Simulation summary

Compound  Case  Method  Remark  Activation barrier from the adsorbed reactant [eV]
reaction Ni(tmeda)Cl2* → NiCl2* + tmeda* on Al/Ni-terminated NiAl(110) precovered with 6.1 Cl per nm²  1.64 nm² cell, tmeda: tetramethylethylenediamine  optB88-vdW//rev-vdW-DF2  the same calculation in rev-vdW-DF2 missed its lab check on clean surfaces' barriers; the barrier may be too high, as the path starts above the reactants' lowest state; the search may have missed a lower arrangement of the layer; the path may rise further; only an estimate, as no saddle converged  0.77